Computed values

Within r2SCAN with HSE06 band edges, the Li interstitial in ZrP2O7 in Pnnm, #58 (remark: further charges may be stable; The perfect crystal gains by a distortion that a defect or a carrier set off in another calculation, so it is probably unstable at 0 K, and these numbers are for the undistorted form) is found to have a (+/0) donor level above the valence band of 4.63 eV and a (+/0) donor level below the conduction band of 1.44 eV. Within r2SCAN+rVV10 with HSE06 band edges, La on Sr's site in SrBi2O4 in C2/m (remark: further charges may be stable) is found to have a (+/0) donor level above the valence band of 3.70 eV and a (+/0) donor level below the conduction band of 0.03 eV. Within r2SCAN+rVV10 with HSE06 band edges, Se replacing P in SrPTe3 in P21/c, #14 (remark: further charges may be stable) is found to have a 0–0 transition energy for hole capture starting from charge state -1 of 1.04 eV, an E_rel (h⁺ capture at q = -1) of 0.44 eV, a mean energy of the phonons coupled to hole capture by a centre of charge -1 of 13 meV, a classical barrier for nonradiative hole capture in charge state -1 of 0.20 eV, a luminescence band maximum for radiative capture of a hole by the defect with charge -1 of 0.60 eV and a FWHM at room temperature of the luminescence from hole capture by a centre of charge -1 of 0.36 eV. Within r2SCAN with HSE06 band edges, the H interstitial in Sr(SCN)2 in C2/c, #15 (under the most favorable growth conditions for the defect) is found to have a formation energy E_f of the defect with charge +1 for a Fermi level at the top of the valence band of -0.26 eV, a formation energy E_f of the defect with charge 0 for a Fermi level at the top of the valence band of 2.04 eV and a formation energy E_f of the defect with charge -1 for a Fermi level at the top of the valence band of 4.62 eV. a (001)-oriented La3Mg4Zn4 surface in Immm, #71 (top layer La, then LaZn2) was studied in DFT-r2SCAN, where its electron work function equals 2.56 eV. A native Pt interstitial in Na2PtH6 in Fm-3m, #225 was studied in DD-RSH-CAM, where its (3+/2+) triple donor level above the valence band equals 1.48 eV, its (3+/2+) triple donor level below the conduction band equals 4.58 eV, its (2+/+) double donor level above the valence band equals 2.96 eV, its (2+/+) double donor level below the conduction band equals 3.10 eV, its (+/0) donor level above the valence band equals 3.75 eV and its (+/0) donor level below the conduction band equals 2.31 eV. A native Bi interstitial in BiCuO2 in P21/m, #11 was studied in DFT-HSE06 (remark: further charges may be stable), where its (3+/+) transition level above the valence band equals 0.70 eV, its (3+/+) transition level below the conduction band equals 1.13 eV, its (+/-) transition level above the valence band equals 1.50 eV and its (+/-) transition level below the conduction band equals 0.33 eV. a (0001)-oriented GdNiP surface in P63/mmc, #194 (top layer a half layer of Gd, then NiP, pattern: 2 of 2 that end so) was studied in DFT-r2SCAN, where its electron work function equals 2.87 eV. Sc on the W site in orthorhombic Sc2W3O12 (Wyckoff 8d, x = 0.14, y = 0.4, z = 0.38) was studied in DFT-HSE06, where its (0/-) acceptor level above the valence band equals 3.15 eV, its (0/-) acceptor level below the conduction band equals 2.60 eV, its (-/3-) transition level above the valence band equals 3.35 eV and its (-/3-) transition level below the conduction band equals 2.39 eV. Within r2SCAN+rVV10 with HSE06 band edges, Te on Sb's site in Ca2Sb2S5 in P21/c (site 4e at 0.38 0.66 0.95, in the growth that favours it most) (remark: further charges may be stable) is found to have a formation energy ΔEf with the Fermi level at the center of the bandgap of 0.73 eV. Within r2SCAN+rVV10, the (110) surface of Zn3BeTe4 in I-42m (ending in ZnBeTe2 over Te, from the bulk band edges) is found to have a CBM depth below vacuum of 3.14 eV. a (0001)-oriented Ti5Si2C3 surface in R-3m, #166 (top layer Si, then Ti and C) was studied in DFT-r2SCAN, where its electron work function equals 5.06 eV.